Hf at the Σ5 (001) twist GB in fcc Cu (Cu substitutional site, 1.1 Å off the boundary plane, 1 solute/0.64 nm²) was studied in r²SCAN (remark: this method missed its lab check; may depend strongly on the coverage), where its E_seg vs. substitutional solute in bulk Cu (E_seg < 0: segregation favored) equals -0.44 eV.